DFT results

Compound & Symmetry & Theory & Result \\
\hline
CoPt$_{12}$In$_{3}$ & P4/mmm, No. 123 & r2SCAN & nearest-neighbour Co–Pt distance 2.72 Å; smallest platinum–platinum separation d$_{min}$ 2.72 Å; nearest-neighbour Pt–In distance 2.81 Å \\
Nb2VMo8 & P1 & r2SCAN & nearest-neighbour V–Mo distance 2.65 Å; smallest molybdenum–molybdenum separation d$_{min}$ 2.68 Å; nearest-neighbour Nb–Mo distance 2.71 Å \\
Ba$_{2}$MgAs$_{2}$ & Ibam, No. 72 & r²SCAN+rVV10 & nearest-neighbour Mg–As distance 2.68 Å; nearest-neighbour Ba–As distance 3.33 Å \\
C$_{14}$H$_{12}$ClNO$_{2}$ & P$\bar{1}$, No. 2 & r²SCAN+rVV10 & nearest-neighbour H–N distance 1.01 Å; nearest-neighbour C–H distance 1.08 Å; nearest-neighbour C–O distance 1.23 Å; smallest carbon–carbon separation d$_{min}$ 1.38 Å; nearest-neighbour C–Cl distance 1.74 Å \\
Na2LiHgBr5 & Cmc21 & r²SCAN+rVV10 & nearest-neighbour Li–Br distance 2.45 Å; nearest-neighbour Hg–Br distance 2.71 Å; nearest-neighbour Na–Br distance 2.97 Å \\
CsK2CrO4 & I-42m & r²SCAN+U & nearest-neighbour Cr–O distance 1.71 Å; nearest-neighbour K–O distance 2.61 Å; nearest-neighbour Cs–O distance 3.22 Å \\
Cs$_{3}$GdP$_{2}$S$_{8}$ & P2$_{1}$, No. 4 & r²SCAN+rVV10 & nearest-neighbour P–S distance 2.01 Å; nearest-neighbour Gd–S distance 2.81 Å; nearest-neighbour Cs–S distance 3.40 Å \\
YbGa$_{2}$H$_{2}$ & P$\bar{3}$m1, No. 164 & r2SCAN & nearest-neighbour Ga–H distance 1.70 Å; nearest-neighbour Yb–H distance 2.46 Å \\
LiEuCu$_{2}$F$_{8}$ & I422, No. 97 & r2SCAN & nearest-neighbour Cu–F distance 1.89 Å; nearest-neighbour Li–F distance 2.30 Å; nearest-neighbour Eu–F distance 2.32 Å \\
Rh$_{5}$In$_{4}$Sn & P4/mmm, No. 123 & r2SCAN & nearest-neighbour Rh–Sn distance 2.76 Å; nearest-neighbour Rh–In distance 2.78 Å \\
Cs4Pa3O10 & I4/mmm & r2SCAN & nearest-neighbour Pa–O distance 2.00 Å; nearest-neighbour Cs–O distance 3.13 Å \\
MnAu$_{5}$Al$_{2}$ & Pbam, No. 55 & r2SCAN & nearest-neighbour Au–Al distance 2.67 Å; nearest-neighbour Mn–Au distance 2.68 Å \\